compound & symmetry & system & theory & specific surface energy [J m-2] \\
\hline
K4(CO3)2·3H2O & C2/c & (041) surface & r²SCAN & 0.3 \\
orthorhombic Pd₄PbSb₃(013) slab & Imm2, No. 44 & - & r²SCAN & 0.8 \\